Mo(110) surface with a 1/2 ML (2×1) oxygen overlayer in threefold sites, C atom (bonded to 3 H and C) of intact adsorbed butanal, surface concentration Γ = 0.89 nm⁻²
functional: RPBE ΔSCF on r2SCAN+rVV10 geometries
remark: its lab check passed, but had no case like this; the hole is probably overscreened in this small cell
Fermi-referenced C 1s XPS binding energy calibrated to a single measured peak: 284.86 eV

reaction 2 Ru(C6H6)(chd)(g) + 3 SiH4(g) → Ru2Si3(s) + 4 C6H6(g) + 8 H2(g), chd: 1,3-cyclohexadiene
functional: rev-vdW-DF2
remark: this method missed its lab check, putting depositions too far uphill
ΔEel for the reaction: -5.68 eV
ΔG_rxn (200 °C, each gas at 1 bar): -10.27 eV
ΔG_rxn (300 °C, each gas at 1 bar): -11.09 eV
ΔG_rxn (400 °C, each gas at 1 bar): -11.93 eV

perovskite cell of 8 CaTiO3 units with co-substitution of 1 Ti by Ta and 1 O by N, most stable arrangement identified, P1 cell fully relaxed at 0 GPa
functional: PBEsol
remark: not checked against measurements
calculated band gap: 1.96 eV

ClF3 on fluorinated wurtzite ZnO(10-10) with 11.9 F/nm², molecularly adsorbed at 0.75 per nm²
functional: HSE06-D3//r2SCAN+rVV10
remark: not checked against measurements; the surface is metastable, as it has a lower form; at best metastable, as a reacted form is lower in r2SCAN+rVV10
E_ads (negative for stable adsorption): -0.50 eV

amorphous TiO2 surface with an OH density of 4.1 nm⁻², reaction C6H6N* + H* → aniline at a full inhibitor layer of aniline (bound by aniline + OH* → C6H6N* + H2O; 2.7 per nm²), 1.46 nm² supercell
functional: transition-state theory on optB88-vdW//r2SCAN+rVV10
remark: r2SCAN+rVV10 missed its lab check on layers' densities and losses; one patch of a glass that a learned potential made
Ea(forward, 250 °C) in the Arrhenius rate law: 0.40 eV
log10(kf/s⁻¹) at 250 °C: 8.9
log10 kr (reverse reaction, kr in s⁻¹) at 250 °C: 6.6
−kB d ln k_des/d(1/T) of the gaseous product at 250 °C: 1.34 eV
log10 of the desorption rate constant of the gaseous product in s⁻¹ at 250 °C: 5.2

reaction Rh(EtCp)(cod)(g) + 67/2 N2O(g) → Rh(s) + 15 CO2(g) + 7 H2(g) + 67/2 N2(g) + 7/2 H2O(g), cod: 1,5-cyclooctadiene
functional: ωB97M-V with measured sublimation enthalpies
remark: this method missed its lab check
reaction enthalpy ΔH at T = 298 K: -101.18 eV

gas-phase reaction Ru(C2H5)Cp(CO) + SiH3OH → RuH(OSiH3)(C2H5)Cp(CO), second reactant: a molecular model of a lone silanol, in its smallest model; surface modeled: silica
functional: transition-state theory with Eckart tunneling on ωB97M-V//ωB97X-D3(BJ)
remark: not checked against measurements
log10 P_rxn (per collision, T = 100 °C, high-pressure limit): -17.4
log10 P_rxn (per collision, T = 200 °C, high-pressure limit): -15.0
log10 P_rxn (per collision, T = 300 °C, high-pressure limit): -13.5
log10 P_rxn (per collision, T = 400 °C, high-pressure limit): -12.3

the reaction SiI* → I* + Si* on Ni/Si-terminated NiSi(010) (axes b < a < c)
functional: optB88-vdW//rev-vdW-DF2
remark: not checked against measurements
ΔE of reaction with adsorbates at infinite separation: -0.09 eV

amorphous InGaZnO4 with a low mass density of 4.75 g cm⁻³, Ga atom (bonded to 5 O at 1.86 to 2.17 Å), quenched sample no. 7, free of defects
functional: LAK on r2SCAN geometries
remark: such values missed their lab check; a learned potential made the glass
C_Q(⁷¹Ga): 14.2 MHz

baddeleyite (ZrO2), zirconium-site aluminum, μ_tot(q = +1) = 2 μB, μ_tot(q = 0) = 1 μB
functional: HISS
remark: the same atoms are lower as another defect; such values missed their lab check
free-to-bound emission linewidth at 0 K (electron capture in charge state +1): 0.60 eV

non-crystalline Ga2O3, Ga atom (with a share of the trapped electrons; neighbours O at 1.89, 1.91 and 1.93 Å; nearest metal Ga at 2.37 Å; 3.17 Å from the defect) at interstitial H (charge -1; as a hydroxyl; nearest metals Ga at 2.4 Å, Ga at 2.7 Å, Ga at 2.8 Å, Ga at 2.9 Å and Ga at 3.1 Å)
functional: HSE06 ΔSCF on r2SCAN geometries
remark: not checked against measurements; a learned potential made the glass; metals trap two of the electrons, and in HSE06 such forms are almost never as stable as charge +1; without the cell's charged background, about 0.2 eV higher per unit of positive charge
ΔBE(Ga 2p) relative to the Ga mean in the defect-free film: -0.70 eV

a-InGaZnO (In:Ga:Zn = 5:1:3), O atom (bonded to 3 In; 3.85 Å from the defect) at an O vacancy (charge +2; the missing O was bonded to 3 In; nearest metals In at 2.3 Å, In at 2.6 Å, In at 2.6 Å, Zn at 2.9 Å and In at 2.9 Å)
functional: HSE06 on r2SCAN geometries
remark: such values missed their lab check; a learned potential made the glass
C_Q(¹⁷O): 6.78 MHz